CaNi$_{2}$As$_{2}$ (#139) by r2SCAN+rVV10 → density 6.33 g/cm³, energy above competing phases -24 meV/atom, cohesive energy 4.37 eV/atom, states at Fermi level 0.45 per eV per atom